Calculated properties

We ran PW6B95-D3(BJ)//ωB97X-D3(BJ) on gas-phase silyl group transfer between Ta(CH3O)5 and Si2H6 producing Ta(CH3O)4(SiH3) and SiH3OCH3 (remark: not checked against measurements) and found that its ΔHr(T = 298 K) is 35.6 kJ mol⁻¹. We ran transition-state theory on ωB97M-V//r2SCAN+rVV10 on the reaction O-H* + AlMe3 → O-AlMe2* + CH4 (first ligand exchange) on m-HfO2(-111) carrying 2.3 terminal OH/nm², 2.3 bridging OH/nm² and 2.3 H2O/nm² (1.31 nm² simulation cell) (remark: r2SCAN+rVV10 missed its lab check on barriers; other bonds change too) and found that its log10 of the rate constant in s⁻¹ from the adsorbed state at 100 °C is 5.8, its log10 of the rate constant in s⁻¹ from the adsorbed state at 200 °C is 7.4, its log10 of the rate constant in s⁻¹ from the adsorbed state at 300 °C is 8.5 and its log10 of the rate constant in s⁻¹ from the adsorbed state at 400 °C is 9.2.